Computed values

| crystal | space group | method | magnetic moment per atom [Bohr magnetons per atom] |
|---|---|---|---|
| NaAgNpCl6 | No. 163 | r2SCAN+rVV10 | 0.33 |
| Al2PuCl8 | No. 15 | r2SCAN+rVV10 | 0.55 |
| MgMnSc4S8 | No. 160 | DFT-r2SCAN | 0.00 |
| CsYbInSe3 | No. 63 | r2SCAN+rVV10 | 0.02 |
| CuZnF6 | No. 148 | DFT-r2SCAN | 0.12 |
| Li4Au3F12 | No. 204 | DFT-r2SCAN | 0.05 |
| NiAu2GeO4 | No. 10 | r2SCAN+U | 0.00 |
| Ba2MnS4 | No. 62 | r2SCAN+rVV10 | 0.43 |
| NiRh2Se2 | No. 72 | DFT-r2SCAN | 0.00 |
| Li2Fe2Si4O11 | No. 2 | r2SCAN+U | 0.42 |
| Sc6MgSb2 | No. 189 | DFT-r2SCAN | 0.00 |
| BaLa2FeS5 | No. 140 | DFT-r2SCAN | 0.00 |